Computed values

rhombohedral BiAlO3 in R3c, Pt substituting for Al, 1 in 8
functional: DFT (LDA)
remark: doubtful: it includes the strain energy of another functional's geometry
substitution energy E_sub: 9.15 eV

trigonal PbAl2ZrO6 in No. 164, (11-20) surface, 5.2-Å-thick slab
functional: DFT-HSE06
computed electronic band gap: 2.91 eV

orthorhombic Rb3TaSe2Po2 in No. 42, (110) surface, 17.0-Å-thick slab
functional: SCAN+rVV10
remark: doubtful: it includes the strain energy of another functional's geometry
E_surf: 0.23 J/m^2

BaSrMn2F12 in R-3m
functional: DFT-PBEsol
mixing energy relative to SrMnF6 and BaMnF6 in the R-3m structure: 0.337 meV atom⁻¹
Hill-averaged Poisson ratio: 0.314
polycrystalline longitudinal sound velocity: 4.576 km/s
polycrystalline transverse sound velocity: 2.383 km/s
Θ_D (elastic): 338.4 K

Hf3CoSi3 in C2/m, Sb substituting for Si (next to 3 Co, 5 Hf and 1 Si), 16.7% Sb
functional: AM05
remark: doubtful: the average over energy may be far from the value at the Fermi level itself, and can even change the other way
density of states within about 0.4 eV of the Fermi energy: 0.493 states/eV per atom

monoclinic Sr2Sc4SO7 in No. 12
functional: rMS-RPBEl
remark: doubtful: it includes the strain energy of another functional's geometry
mixing energy relative to SrSc2O4 and SrSc2S4 in the Cmcm structure: 26.63 meV atom⁻¹

rhombohedral SrCdSbBr in No. 166
functional: M06
computed largest gap near E_F: 1.546 eV
computed highest occupied to lowest unoccupied eigenvalue gap: 1.546 eV

tetragonal CaSc2In3 in No. 123
functional: DFT-r2SCAN
computed electronic band gap: 0.00 eV